antipolar orthorhombic (Pbca) HfO2 with La on 6.25% of the cation sites and compensating vacancies on 1.56% of the O sites, clamped to the polar phase's (001) plane at -1% biaxial strain, in its own lowest orientation, one quasi-random Hf30La2O63 cell / r2SCAN+rVV10 / effective coordination number of La 6.5 / mean bond length of La 2.380 Å / effective coordination number of Hf 6.7 / mean bond length of Hf 2.127 Å / effective coordination number of O 3.4 / mean bond length of O 2.131 Å
polar orthorhombic (Pca21) ZrO2 with La on 12.5% of the cation sites and compensating vacancies on 3.12% of the O sites, ε_xx = ε_yy = +2% referred to the polar phase's (001) plane, this phase's own lowest-energy orientation, one SQS realization, Zr28La4O62 / r2SCAN+rVV10 (remark: the best-oriented polar phase is strongly distorted) / effective coordination number of La 7.3 / mean bond length of La 2.447 Å / effective coordination number of Zr 6.3 / mean bond length of Zr 2.146 Å / effective coordination number of O 3.2 / mean bond length of O 2.162 Å